Computed values

When the reaction Ru(EtCp)2 → Ru(EtCp)* + EtCp* (Ru(EtCp)2 = bis(ethylcyclopentadienyl)ruthenium) on hydroxylated monoclinic HfO2(-111) slab with a terminal OH density of 2.3 nm⁻² and a bridging OH density of 2.3 nm⁻² (1.31 nm² cell) is calculated with r2SCAN+rVV10 (remark: not checked against measurements), the reaction energy from the separated reactants to the adsorbed products, with the surface annealed is 0.63 eV. We ran rev-vdW-DF2//r2SCAN+rVV10 on the reaction O-[C3H9Si]* + Mn(iPr-amd)2 → O-Mn(iPr-amd)* + [C3H9Si]iPr-amd (Mn(iPr-amd)2 = bis(N,N'-diisopropylacetamidinato)manganese) at a full inhibitor layer of (dimethylamino)trimethylsilane (bound by SiMe3(NMe2) + H* → SiC3H9* + C2H7N; 2.8 per nm²), less one molecule per cell, on amorphous SiO2 with 4.1 OH per nm² (1.45 nm² cell) (remark: not checked against measurements; one patch of a glass that a learned potential made; the slab has a lower form) and found that its ΔE_rxn (separated reactants → adsorbed products) is 0.69 eV and its E(separated products) − E(separated reactants) is 0.71 eV. We ran r2SCAN+rVV10 on the reaction RuO4 → RuO3* + O* at a full inhibitor layer of iodoethane (bound by EtI → C2H5* + I*; 1.7 per nm²), less one molecule per cell, on TiN (100), bare (1.78 nm² cell) (remark: not checked against measurements; its electronic state is in doubt; other bonds change too) and found that its ΔE_rxn (separated reactants → adsorbed products) is -8.17 eV. When the reaction MoO2(acac)2 → MoO(acac)2* + O* (MoO2(acac)2 = bis(acetylacetonato)dioxomolybdenum) at a full inhibitor layer of acetic acid (bound by AcOH → C2H3O2* + ½ H2; 7.4 per nm²), less one molecule per cell, on bare W(110) (1.48 nm² cell) is calculated with rev-vdW-DF2//r2SCAN+rVV10 (remark: not checked against measurements; the inhibitors move aside, over an unknown barrier), the ΔE_rxn (separated reactants → adsorbed products) is -0.76 eV. We ran rev-vdW-DF2//r2SCAN+rVV10 on the reaction Ru(EtCp)2 → C14H17Ru* + H* (by C-H scission; Ru(EtCp)2 = bis(ethylcyclopentadienyl)ruthenium) at a full inhibitor layer of 1-octanethiol (bound by OctSH → C8H17S* + ½ H2; 5.7 per nm²), less one molecule per cell, on bare Ru(0001) surface (1.57 nm² cell) (remark: not checked against measurements; the reference layer relaxed to a lower form) and found that its ΔE_rxn (separated reactants → adsorbed products) is 0.98 eV. When the reaction HfCp(NMe2)3 → C11H22HfN3* + H* (by C-H scission; HfCp(NMe2)3 = (cyclopentadienyl)tris(dimethylamido)hafnium) on bare Cu(100) surface (1.01 nm² cell) is calculated with rev-vdW-DF2//r2SCAN+rVV10 (remark: not checked against measurements), the ΔE_rxn (separated reactants → adsorbed products) is -0.59 eV.